Computed values

Task: estimate the r2SCAN+rVV10 result for CaLaY₂Se₄ [#10].
Answer: perceptual lightness L* 59, CIE 1976 a* coordinate 11, CIELAB b* 45 and C* value in CIELAB color space 47

Task: estimate the r2SCAN result for Ba₂Pd₄Ga₃Sn [#115].
Answer: perceptual lightness L* 86, CIE 1976 a* coordinate -5, CIELAB b* 17 and C* value in CIELAB color space 18

Q: What does r2SCAN give for La₃IrGa₃Ge₂ [#189]?
A: The perceptual lightness L* is 78, the CIE 1976 a* coordinate is -2, the CIELAB b* is 0.00 and the C* value in CIELAB color space is 2.

Q: What does r2SCAN give for Mg3Zr2Pt2 [R-3m]?
A: The perceptual lightness L* is 76, the CIE 1976 a* coordinate is 0.00, the CIELAB b* is 1 and the C* value in CIELAB color space is 1.

Task: estimate the r2SCAN result for Sc₆Ru₅As [#71].
Answer: perceptual lightness L* 73, CIE 1976 a* coordinate 0.00, CIELAB b* 3 and C* value in CIELAB color space 3

Task: estimate the r2SCAN result for CaPd₂P₂ [#129].
Answer: perceptual lightness L* 80, CIE 1976 a* coordinate -2, CIELAB b* 25 and C* value in CIELAB color space 25

Q: What does r2SCAN give for Ba₅Pt₂Ag [#140]?
A: The perceptual lightness L* is 73, the CIE 1976 a* coordinate is -3, the CIELAB b* is 14 and the C* value in CIELAB color space is 14.

Task: estimate the r2SCAN result for TiV₂AuN [#123].
Answer: perceptual lightness L* 79, CIE 1976 a* coordinate -2, CIELAB b* 2 and C* value in CIELAB color space 3

Task: estimate the r2SCAN result for B2 TmMg.
Answer: perceptual lightness L* 79, CIE 1976 a* coordinate 1, CIELAB b* 2 and C* value in CIELAB color space 3

Q: What does r2SCAN give for Ca₂Pt₄Ga₃Sn [#115]?
A: The perceptual lightness L* is 85, the CIE 1976 a* coordinate is -3, the CIELAB b* is 11 and the C* value in CIELAB color space is 12.

Task: estimate the r2SCAN result for Ag5Al7 [Amm2].
Answer: perceptual lightness L* 90, CIE 1976 a* coordinate -1, CIELAB b* 2 and C* value in CIELAB color space 2

Q: What does r2SCAN give for YIrAl₄Ge₂ [#166]?
A: The perceptual lightness L* is 80, the CIE 1976 a* coordinate is -2, the CIELAB b* is 6 and the C* value in CIELAB color space is 6.